Compound	Symmetry	Case	Functional	Density of states within about 0.2 eV of the Fermi energy [states/eV per atom]
barium bismuth niobium oxide Ba2BiNbO6	P4/mmm, no. 123	-	GGA-PBE	0.121
ordered PtGe0.25Si0.75	Pm, no. 6	-2.4% biaxial strain in the (100) plane	LDA	0.259